{"formula": "Ga3Sr2", "sg": "Cmcm, orthorhombic", "xc": "r2SCAN", "bulk modulus K [GPa]": 40}
{"formula": "InSc2Y3N6", "sg": "Cmmm, orthorhombic", "case": "(010) surface, thickness t = 21.3 Å", "xc": "PBEsol", "surface energy per unit area [J/m²]": 1.12}